{"formula": "Si(100)-(2×1), with one F on each dimer atom", "case": "surface Si atom (bonded to F and 3 Si, and to N of the adsorbate; 1.2 Å below the adsorbate-free surface's top heavy atom) beside intact adsorbed ZrCp(NMe2)3, coverage 0.85 per nm²", "xc": "r2SCAN+rVV10", "remark": "at best metastable, as a reacted form is lower", "bond distance R(Si–F) [Å]": 1.90, "shortest Si–Si bond [Å]": 2.39, "longest Si–Si bond [Å]": 2.50, "Si–N bond length to the adsorbate [Å]": 1.86}